Simulation summary

SG4 run on Hf2Se10TaZr2 (P-3m1) finished: density of states within about 0.4 eV of the Fermi energy = 0.240 states/eV per atom
DFT-PBEsol run on Mg4Y5Ag (P4/mmm), Hf substituting for Y (site 3 of 3), 1 in 20 finished: density of states within about 0.4 eV of the Fermi energy = 1.033 states/eV per atom
DFT-PBEsol run on CsIn3 (F222) finished: density of states within about 0.4 eV of the Fermi energy = 0.216 states/eV per atom
OFR2 run on Ag6BaInSr (P3m1) finished: density of states within about 0.4 eV of the Fermi energy = 0.414 states/eV per atom, mixing energy relative to Sr2Ag6In and Ba2Ag6In in the P-3m1 structure = 2.499 meV atom⁻¹
DFT-r2SCAN run on AlCa2Cu4Ge3 (P-4m2), neutral missing Ge atom (VGe) (5-fold site), 30-atom simulation cell finished: density of states within about 0.4 eV of the Fermi energy = 0.381 states/eV per atom
DFT-r2SCAN run on CoMnNi6 (C2/m), neutral H interstitial defect (H(i)), 32-atom simulation cell finished: density of states within about 0.4 eV of the Fermi energy = 0.826 states/eV per atom, spin polarization ratio near the Fermi energy = -63.34 %, net spin magnetization integrated over the cell = 38.67 μB, max. atomic spin moment ms = 3.599 μB
DFT-PBEsol run on HfZr2 (P-62m), Ta substituting for Zr (next to 6 Hf and 6 Zr), 1 in 24 finished: density of states within about 0.4 eV of the Fermi energy = 1.138 states/eV per atom
r2SCAN+D3(BJ)-ATM run on tantalum carbosulfide, vanadium-on-Ta substitution in a sheet, sublattice concentration 1/14 finished: density of states within about 0.4 eV of the Fermi energy = 0.260 states/eV per atom
r2SCAN+rVV10 run on VTiTaC3 (P3m1), neutral O interstitial, 24-atom cell finished: density of states within about 0.4 eV of the Fermi energy = 0.297 states/eV per atom
BEEF-vdW run on D024 TiPd3 (P63/mmc), Li substituting for Pd (site 2 of 2), 1 in 36 finished: density of states within about 0.4 eV of the Fermi energy = 0.701 states/eV per atom
DFT-PBEsol run on La2Pt3InGe4 (P-4m2), neutral Ge-on-Pt antisite (5-fold site), 30-atom cell finished: density of states within about 0.4 eV of the Fermi energy = 0.302 states/eV per atom
mBEEF run on K3Mn2O8 (R-3m), neutral Mn vacancy, 26-atom cell finished: density of states within about 0.4 eV of the Fermi energy = 0.357 states/eV per atom, spin polarization ratio near the Fermi energy = 23.53 %, net spin magnetization integrated over the cell = 6.762 μB, max. atomic spin moment ms = 1.396 μB
DFT-HSE06 run on BCu2Pd6 (Fm-3m), Li-on-Pd substitution (LiPd), sublattice concentration 1/24 (remark: doubtful) finished: density of states within about 0.4 eV of the Fermi energy = 0.274 states/eV per atom
r2SCAN+rVV10 run on MoVPt2Se8 (P2) (remark: doubtful) finished: density of states within about 0.4 eV of the Fermi energy = 0.306 states/eV per atom, spin polarization ratio near the Fermi energy = -27.46 %, max. atomic spin moment ms = 1.574 μB
HSE12 run on pyrite-type palladium diselenide, vanadium-on-Pd substitution, sublattice concentration 1/8 finished: density of states within about 0.4 eV of the Fermi energy = 0.418 states/eV per atom
r2SCAN+rVV10 run on MoPt14V (P4/mmm), neutral missing Pt atom (Va(Pt)) (site 1 of 5), 32-atom simulation cell finished: density of states within about 0.4 eV of the Fermi energy = 1.003 states/eV per atom, spin polarization ratio near the Fermi energy = 12.21 %, max. atomic spin moment ms = 1.413 μB